{"compound": "MoCu", "space_group": "P4/mmm", "method": "DFT-PBEsol", "resistivity–mean free path product in the basal plane [10⁻¹⁶ Ω m²]": 4.766, "product of resistivity and electron mean free path along the c direction [10⁻¹⁶ Ω m²]": 12.23}
{"compound": "gamma TiAl", "system": "-1.5% biaxial strain in the (001) plane", "method": "DFT (r2SCAN)", "resistivity–mean free path product in the basal plane [10⁻¹⁶ Ω m²]": 8.159, "product of resistivity and electron mean free path along the c direction [10⁻¹⁶ Ω m²]": 10.77, "mean biaxial stress (tension positive) [GPa]": -2.883}
{"compound": "rock-salt LaS", "space_group": "Fm-3m", "system": "+2% biaxial strain in the (001) plane", "method": "DFT (r2SCAN)", "resistivity–mean free path product in the basal plane [10⁻¹⁶ Ω m²]": 12.11, "product of resistivity and electron mean free path along the c direction [10⁻¹⁶ Ω m²]": 10.92, "energy relative to the unstrained structure [meV/atom]": 13.25, "mean biaxial stress (tension positive) [GPa]": 3.894}
{"compound": "β-Sn", "space_group": "I41/amd", "system": "-2.4% biaxial strain in the (001) plane, other dimensions held", "method": "DFT-PBEsol", "resistivity–mean free path product in the basal plane [10⁻¹⁶ Ω m²]": 7.888, "product of resistivity and electron mean free path along the c direction [10⁻¹⁶ Ω m²]": 8.938, "energy relative to the unstrained structure [meV/atom]": 15.21, "mean biaxial stress (tension positive) [GPa]": -4.108}
{"compound": "HfNbN", "space_group": "P4/nmm", "method": "DFT (r2SCAN)", "resistivity–mean free path product in the basal plane [10⁻¹⁶ Ω m²]": 12.07, "product of resistivity and electron mean free path along the c direction [10⁻¹⁶ Ω m²]": 13.24, "VRH Poisson's ratio": 0.270, "polycrystalline longitudinal sound velocity [km/s]": 5.816, "transverse sound velocity vt of the polycrystalline aggregate [km/s]": 3.265, "Debye characteristic temperature from elastic data [K]": 448.3}
{"compound": "Ba2N", "space_group": "R-3m", "system": "+1.2% biaxial strain in the (0001) plane", "method": "DFT-PBEsol", "resistivity–mean free path product in the basal plane [10⁻¹⁶ Ω m²]": 23.47, "product of resistivity and electron mean free path along the c direction [10⁻¹⁶ Ω m²]": 79.25, "energy relative to the unstrained structure [meV/atom]": 1.851, "mean biaxial stress (tension positive) [GPa]": 0.710}
{"compound": "HfTiNbN3", "space_group": "I4mm", "method": "DFT-PBEsol", "resistivity–mean free path product in the basal plane [10⁻¹⁶ Ω m²]": 5.353, "product of resistivity and electron mean free path along the c direction [10⁻¹⁶ Ω m²]": 21.99, "VRH Poisson's ratio": 0.262, "polycrystalline longitudinal sound velocity [km/s]": 7.268, "transverse sound velocity vt of the polycrystalline aggregate [km/s]": 4.128, "Debye characteristic temperature from elastic data [K]": 623.5}
{"compound": "NiAs-type NiTe", "method": "DFT-PBEsol", "resistivity–mean free path product in the basal plane [10⁻¹⁶ Ω m²]": 9.522, "product of resistivity and electron mean free path along the c direction [10⁻¹⁶ Ω m²]": 6.085, "VRH Poisson's ratio": 0.355, "polycrystalline longitudinal sound velocity [km/s]": 4.405, "transverse sound velocity vt of the polycrystalline aggregate [km/s]": 2.090, "Debye characteristic temperature from elastic data [K]": 268.7}
{"compound": "Zr2CN", "space_group": "R3m", "method": "DFT-PBEsol", "resistivity–mean free path product in the basal plane [10⁻¹⁶ Ω m²]": 16.54, "product of resistivity and electron mean free path along the c direction [10⁻¹⁶ Ω m²]": 14.89}
{"compound": "NiAs-type SnCu", "system": "at 2 GPa", "method": "DFT-PBEsol", "resistivity–mean free path product in the basal plane [10⁻¹⁶ Ω m²]": 8.367, "product of resistivity and electron mean free path along the c direction [10⁻¹⁶ Ω m²]": 10.07}
{"compound": "Ru2AlSi", "space_group": "P4/mmm", "system": "1 + 1 superlattice", "method": "DFT (r2SCAN)", "resistivity–mean free path product in the basal plane [10⁻¹⁶ Ω m²]": 9.095, "product of resistivity and electron mean free path along the c direction [10⁻¹⁶ Ω m²]": 10.30, "VRH Poisson's ratio": 0.273, "polycrystalline longitudinal sound velocity [km/s]": 7.176, "transverse sound velocity vt of the polycrystalline aggregate [km/s]": 4.013, "Debye characteristic temperature from elastic data [K]": 569.8}
{"compound": "VWCP", "space_group": "R3m", "method": "DFT (r2SCAN)", "resistivity–mean free path product in the basal plane [10⁻¹⁶ Ω m²]": 10.67, "product of resistivity and electron mean free path along the c direction [10⁻¹⁶ Ω m²]": 20.72}
{"compound": "Pt", "system": "-1.5% biaxial strain in the (001) plane", "method": "DFT-PBE", "resistivity–mean free path product in the basal plane [10⁻¹⁶ Ω m²]": 3.541, "product of resistivity and electron mean free path along the c direction [10⁻¹⁶ Ω m²]": 3.648, "energy relative to the unstrained structure [meV/atom]": 4.323, "mean biaxial stress (tension positive) [GPa]": -3.587}
{"compound": "Ti2NbCN2", "space_group": "I4mm", "method": "DFT-PBEsol", "resistivity–mean free path product in the basal plane [10⁻¹⁶ Ω m²]": 6.182, "product of resistivity and electron mean free path along the c direction [10⁻¹⁶ Ω m²]": 16.92, "VRH Poisson's ratio": 0.235, "polycrystalline longitudinal sound velocity [km/s]": 9.305, "transverse sound velocity vt of the polycrystalline aggregate [km/s]": 5.478, "Debye characteristic temperature from elastic data [K]": 840.6}
{"compound": "RhPtNiAl3", "space_group": "P4mm", "method": "DFT-PBEsol", "resistivity–mean free path product in the basal plane [10⁻¹⁶ Ω m²]": 11.65, "product of resistivity and electron mean free path along the c direction [10⁻¹⁶ Ω m²]": 13.71, "VRH Poisson's ratio": 0.345, "polycrystalline longitudinal sound velocity [km/s]": 5.536, "transverse sound velocity vt of the polycrystalline aggregate [km/s]": 2.690, "Debye characteristic temperature from elastic data [K]": 381.9}
{"compound": "omega-phase Ti", "system": "-1.5% biaxial strain in the (0001) plane", "method": "DFT-PBEsol", "resistivity–mean free path product in the basal plane [10⁻¹⁶ Ω m²]": 11.49, "product of resistivity and electron mean free path along the c direction [10⁻¹⁶ Ω m²]": 13.53, "energy relative to the unstrained structure [meV/atom]": 6.216, "mean biaxial stress (tension positive) [GPa]": -4.145}
{"compound": "TiNbC", "space_group": "P3m1", "method": "DFT (r2SCAN)", "resistivity–mean free path product in the basal plane [10⁻¹⁶ Ω m²]": 8.296, "product of resistivity and electron mean free path along the c direction [10⁻¹⁶ Ω m²]": 8.718}
{"compound": "TiMo2", "space_group": "I4/mmm", "system": "on the lattice of WMo2", "method": "DFT (r2SCAN)", "resistivity–mean free path product in the basal plane [10⁻¹⁶ Ω m²]": 6.196, "product of resistivity and electron mean free path along the c direction [10⁻¹⁶ Ω m²]": 13.81}
{"compound": "MoPd3", "space_group": "I4/mmm", "system": "on the lattice of NbPd3", "method": "DFT (r2SCAN)", "resistivity–mean free path product in the basal plane [10⁻¹⁶ Ω m²]": 7.537, "product of resistivity and electron mean free path along the c direction [10⁻¹⁶ Ω m²]": 26.45}
{"compound": "δ-TiCu", "method": "DFT (LDA)", "resistivity–mean free path product in the basal plane [10⁻¹⁶ Ω m²]": 4.545, "product of resistivity and electron mean free path along the c direction [10⁻¹⁶ Ω m²]": 7.679}
{"compound": "TiNbN2", "space_group": "P-6m2", "system": "on the lattice of TiMoN2", "method": "DFT (r2SCAN)", "resistivity–mean free path product in the basal plane [10⁻¹⁶ Ω m²]": 10.15, "product of resistivity and electron mean free path along the c direction [10⁻¹⁶ Ω m²]": 21.49}
{"compound": "NbP", "space_group": "P-6m2", "method": "DFT-PBEsol", "resistivity–mean free path product in the basal plane [10⁻¹⁶ Ω m²]": 45.34, "product of resistivity and electron mean free path along the c direction [10⁻¹⁶ Ω m²]": 30.47}
{"compound": "fluorite-type LaH2", "space_group": "Fm-3m", "system": "+2% biaxial strain in the (001) plane", "method": "DFT (r2SCAN)", "resistivity–mean free path product in the basal plane [10⁻¹⁶ Ω m²]": 17.99, "product of resistivity and electron mean free path along the c direction [10⁻¹⁶ Ω m²]": 16.71, "energy relative to the unstrained structure [meV/atom]": 3.322, "mean biaxial stress (tension positive) [GPa]": 1.785}
{"compound": "V", "space_group": "Im-3m", "system": "+1% biaxial strain in the (001) plane, other dimensions held", "method": "DFT-PBE", "resistivity–mean free path product in the basal plane [10⁻¹⁶ Ω m²]": 3.586, "product of resistivity and electron mean free path along the c direction [10⁻¹⁶ Ω m²]": 3.535, "energy relative to the unstrained structure [meV/atom]": 3.137, "mean biaxial stress (tension positive) [GPa]": 3.819}